Calculated properties

Q: What does r2SCAN+rVV10 give for As4Te4(120) (P21/c, #14)?
A: The surface formation energy is 0.21 J m⁻².

Q: What does DFT-r2SCAN give for MnSr3O4 (Pmn21, #31)?
A: The stabilisation energy of spiral magnetic order with respect to the lowest-energy collinear order is 7.9 meV per magnetic atom, the spin-spiral rotation angle per unit length is 373 ° per nm, the pitch length of the magnetic spiral is 10 angstrom and the spin-spiral turn angle between the closest neighbors that turn, measured from collinear alignment is 68 deg.

Q: What does r2SCAN+rVV10 give for Al2NbVTe6 (P-1)?
A: The average volume per atom is 28.8 Å³/atom.

Q: What does revTPSS give for GaFeCo2 (Cmcm, #63)?
A: The density is 9.03 g/cm³ and the electronic DOS g(E_F) is 0.21 per eV per atom.

Task: estimate the OFR2 result for L10 PdFe (P4/mmm, #123).
Answer: heat of formation -0.04 eV atom⁻¹

Task: estimate the r2SCAN+U result for MnCdCu3AsO6 (C2, #5).
Answer: calculated min. direct gap 0.88 eV

Task: estimate the DFT-r2SCAN result for WHfBaO6 (P-1, #2).
Answer: calculated min. direct gap 2.65 eV

Q: What does the RPA on the spins' coupling (on r2SCAN+U's orbitals) give for Ni2Ba2O5 (R32, #155)?
A: The E_AFM − E_FM (RPA) is -93 meV per magnetic atom and the RPA cation–anion–cation exchange constant is -31.2 meV.